Calculated properties

At the PBEsol ΔSCF on r2SCAN+rVV10 geometries level, an S atom (bonded to 2 C, and to Ru of the surface) of intact adsorbed thiophene on (2×2)-O/Ru(0001) (0.25 ML, hcp hollow) (surface coverage 0.99 nm⁻²) (remark: its lab check passed, but had no case like this; partly dissociated, with a bond stretched by over 18%; a bond of the surface opens) shows a core-level S 2p3/2 binding energy (from the Fermi level, calibrated to one measured line) of 162.51 eV. At the PBEsol ΔSCF on r2SCAN+rVV10 geometries level, an S atom (bonded to H and C, and to Hf of the surface; donating an H bond to O) of intact adsorbed EtSH on bare monoclinic-phase HfO₂ (001) substrate (surface coverage 0.95 nm⁻²) (remark: its lab check passed, but had no case like this; the surface is metastable, as it has a lower form; at best metastable, as a reacted form is lower) shows a core-level S 2p3/2 binding energy (from the vacuum level of the adsorbate-free surface, calibrated to one measured line) of 169.09 eV. At the r2SCAN ΔSCF on r2SCAN+rVV10 geometries level, an S atom (bonded to 3 Ir of the surface) of adsorbed atomic S on bare Ir(111) (coverage 0.98 per nm²) shows a core-level S 2p3/2 binding energy (from the Fermi level, calibrated to one measured line) of 162.00 eV. According to PBEsol ΔSCF on r2SCAN+rVV10 geometries, an S atom (in SH; bonded to H, and to 3 Mo of the surface) of reacted H2S (split into SH (on Mo) and H (on Mo)) on O(2×1)/Mo(110) with threefold-hollow adsorption at θ_O = 0.5 (surface coverage 0.89 nm⁻²) (remark: other products may be lower) has a core-level S 2p3/2 binding energy (from the Fermi level, calibrated to one measured line) of 162.22 eV.